DFT results

r2SCAN+rVV10 predicts that Mo3TiS2Se6 [P3m1] has a heat of formation of -0.91 eV/atom.
DFT-PBEsol predicts that YTiF6 [Fm-3m] has a heat of formation of -3.71 eV/atom.
DFT-r2SCAN gives Rb2SrSn2Te4 [C2/m] a heat of formation of -1.04 eV/atom.
r2SCAN+rVV10 predicts that Ru2IrCo3Ni2 [Pmmm] (remark: doubtful: it includes the strain energy of another functional's geometry) has a heat of formation of 0.11 eV/atom.